Calculated properties

clean rutile TiO2(110) surface, adsorbed product of the step ZnEt2 → ZnEt* + Et*, surface coverage 0.87 nm⁻² by r2SCAN on r2SCAN+rVV10 geometries (remark: the product may have lower forms) -> change in vacuum level on adsorption (after minus before) -0.63 eV
AlN(0001) with 3/4 ML of F (1 ML = one per top-layer Al atom), intact adsorbed SiMe3Cl, surface coverage 1.00 nm⁻² by r2SCAN on r2SCAN+rVV10 geometries (remark: the slab has an unscreened polarization field; at best metastable, as a reacted form is lower; a bond of the surface opens) -> change in vacuum level on adsorption (after minus before) -0.44 eV
amorphous SiO2 with 4.1 OH per nm², adsorbed product of the step O-Si(OMe)3* + H2O → O-Si(OH)(OMe)2* + MeOH (earlier: Si(OMe)4 binds at O-H and loses OMe as MeOH), coverage 0.69 per nm² by r2SCAN on r2SCAN+rVV10 geometries (remark: one small patch, and a learned potential made the glass; the surface is metastable, as it has a lower form; the product may have lower forms) -> change in vacuum level on adsorption (after minus before) 0.12 eV
pristine β-Ga2O3(010), reacted MoF6 (split into F4Mo (on Ga and O) and 2 × F (on Ga)), surface coverage 0.73 nm⁻² by r2SCAN on r2SCAN+rVV10 geometries (remark: the surface is metastable, as it has a lower form; other products may be lower) -> change in vacuum level on adsorption (after minus before) 0.49 eV
clean (001) face of HfO2 in the monoclinic phase, intact adsorbed SiF4, surface coverage 0.95 nm⁻² by r2SCAN on r2SCAN+rVV10 geometries (remark: the surface is metastable, as it has a lower form; at best metastable, as a reacted form is lower; a bond of the surface opens) -> change in vacuum level on adsorption (after minus before) 0.39 eV
InGaZnO4 (amorphous, 6.9 surface OH per nm²), adsorbed product of the step O-Ta(NtBu)(NEt2)2* + H2O → O-Ta(NtBu)(NEt2)(OH)* + HNEt2 (earlier: Ta(NtBu)(NEt2)3 binds at O-H and loses NEt2 as HNEt2), surface coverage 0.86 nm⁻² by r2SCAN on r2SCAN+rVV10 geometries (remark: one small patch, and a learned potential made the glass; the surface is metastable, as it has a lower form; the product may have lower forms) -> change in vacuum level on adsorption (after minus before) 0.09 eV
hydroxyl-covered hexagonal La2O3(0001) bearing 10.0 OH groups per square nanometer, intact adsorbed hexafluoroacetylacetone (enol), surface coverage 0.83 nm⁻² by r2SCAN on r2SCAN+rVV10 geometries (remark: one of several forms of this termination; the surface is metastable, as it has a lower form; a bond of the surface opens) -> change in vacuum level on adsorption (after minus before) 1.36 eV
hydroxylated (0001) surface of wurtzite ZnO with 5.6 bridging OH groups per nm², reacted HCl (split into Cl (on Zn) and H (on O)), surface coverage 0.92 nm⁻² by r2SCAN on r2SCAN+rVV10 geometries (remark: the slab has an unscreened polarization field; other products may be lower) -> change in vacuum level on adsorption (after minus before) 0.77 eV
clean (110)-oriented In0.5Ga0.5As surface, intact adsorbed hexafluoroacetylacetone (enol), surface coverage 0.69 nm⁻² by r2SCAN on r2SCAN+rVV10 geometries (remark: the alloy is an ordered stand-in) -> change in vacuum level on adsorption (after minus before) 0.36 eV
hydroxylated α-Al2O3(0001), with 15.3 bridging OH per nm², adsorbed product of the step O-H* + VO(OiPr)3 → O-VO(OiPr)2* + iPrOH, coverage 0.73 per nm² by r2SCAN on r2SCAN+rVV10 geometries (remark: the product may have lower forms) -> change in vacuum level on adsorption (after minus before) -0.11 eV
Si(100)-(2×1):H,OH with one of each on every dimer and all OH along the same edge of the row, reacted SOCl2 (split into Cl2S (with no bond to the surface) and O (on Si)), surface coverage 0.85 nm⁻² by r2SCAN on r2SCAN+rVV10 geometries (remark: the surface is metastable, as it has a lower form; other products may be lower) -> change in vacuum level on adsorption (after minus before) 0.22 eV
β-Si3N4(10-10) with 4.5 NH2 and 4.5 NH per nm², intact adsorbed SiH2Cl2, coverage 0.76 per nm² by r2SCAN on r2SCAN+rVV10 geometries -> change in vacuum level on adsorption (after minus before) 0.89 eV
hydroxylated monoclinic ZrO2(-111), with 4.5 bridging OH per nm², intact adsorbed SiHMe3, coverage 0.75 per nm² by r2SCAN on r2SCAN+rVV10 geometries -> change in vacuum level on adsorption (after minus before) -0.33 eV
clean (100)-oriented MgO surface, adsorbed product of the step Si2Cl6 → SiCl3* + SiCl3* (SiCl3 = trichlorosilyl), surface coverage 0.71 nm⁻² by r2SCAN on r2SCAN+rVV10 geometries (remark: the product may have lower forms) -> change in vacuum level on adsorption (after minus before) 1.26 eV
clean (110)-oriented InP surface, reacted SiHCl3 (split into Cl2HSi (on P) and Cl (on In)), surface coverage 0.68 nm⁻² by r2SCAN on r2SCAN+rVV10 geometries (remark: other products may be lower) -> change in vacuum level on adsorption (after minus before) 0.22 eV
Ta2O5 (amorphous, 4.7 surface OH per nm²), adsorbed product of the step O-H* + Ta(NtBu)(NEt2)3 → O-Ta(NtBu)(NEt2)2* + HNEt2, surface coverage 0.79 nm⁻² by r2SCAN on r2SCAN+rVV10 geometries (remark: one small patch, and a learned potential made the glass; the surface is metastable, as it has a lower form; the product may have lower forms) -> change in vacuum level on adsorption (after minus before) 0.19 eV
GaN(0001) slab with a mixed top termination of 75% Ga–OH and 25% Ga–H2O, adsorbed product of the step O-H* + InMe3 → O-InMe2* + CH4, surface coverage 0.95 nm⁻² by r2SCAN on r2SCAN+rVV10 geometries (remark: the slab has an unscreened polarization field; the surface is metastable, as it has a lower form; the product may have lower forms) -> change in vacuum level on adsorption (after minus before) -0.07 eV